DFT results

La₄C₂N₅ (space group C2/m, No. 12) by PBEsol => formation enthalpy -1.17 eV atom⁻¹
TiSi₂O₆ (space group C222, No. 21) by r2SCAN (remark: doubtful: it includes the strain energy of another functional's geometry) => formation enthalpy -3.09 eV atom⁻¹
CaW₆O₁₈ (space group P6/mmm, No. 191) by PBEsol => formation enthalpy -2.29 eV atom⁻¹
MnZnSe₂ (space group P6̄m2, No. 187) by LDA (remark: doubtful: it includes the strain energy of another functional's geometry) => formation enthalpy -0.14 eV atom⁻¹
PbAl2HfO6 (space group R32) by PBE => formation enthalpy -2.54 eV atom⁻¹
In₄TeSe₂S (space group P3m1, No. 156) by PBE+D3(BJ) => formation enthalpy -0.42 eV atom⁻¹
Mn₅Fe₃ (space group I4/mmm, No. 139) by PBEsol (remark: doubtful) => formation enthalpy 0.00 eV atom⁻¹
ScIn₂Ga₃N₆ (space group P31m, No. 157) by LDA (remark: doubtful: it includes the strain energy of another functional's geometry) => formation enthalpy -0.74 eV atom⁻¹
ZrPt₃S₄Se₄ (space group P2/m, No. 10) by rVV10 => formation enthalpy -0.60 eV atom⁻¹
RbMnSbO₄ (space group Pnma, No. 62) by PBE+U => formation enthalpy -1.90 eV atom⁻¹
Cr₄GaInC₂ (space group P6̄m2, No. 187) by LDA => formation enthalpy -0.11 eV atom⁻¹
BAlNSb (space group Pmc2₁, No. 26) by PBE => formation enthalpy -0.14 eV atom⁻¹